Calculated properties

Compound & Symmetry & Method & Bulk modulus [GPa] \\
\hline
TiRh2Li & P4/mmm & PET-MAD-S 1.6 (machine-learned potential) & 136 \\